formula, system, method, remark, lower bound on the orders of magnitude by which uptake is faster on Cu(111) than on SiO₂ at 150 °C, lower bound on the orders of magnitude by which uptake is faster on Cu(111) than on SiO₂ at 250 °C, "upper limit of the common logarithm of the uptake rate on Cu(111) divided by that on SiO₂, 150 °C", "upper limit of the common logarithm of the uptake rate on Cu(111) divided by that on SiO₂, 250 °C"
bare Cu(111) vs. a-SiO₂ (4.1 OH/nm²), "initial uptake of (cyclopentadienyl)trimethoxohafnium after the inhibitor (dimethylamino)trimethylsilane (100 Pa; a layer with a one-molecule gap in each cell wherever it stays), at 10 Pa precursor", transition-state theory on r2SCAN+rVV10 (no better than guessing on published processes), "this method missed its lab check on sticking probabilities; first steps on ideal surfaces, not a film's selectivity; one patch of a glass that a learned potential made; the limits are for a further step that takes 1 s or no time; the slab has a lower form; this approach missed its lab check on selectivity; uptake on SiO2 is rough", -0.2, -2.2, 1.4, 1.6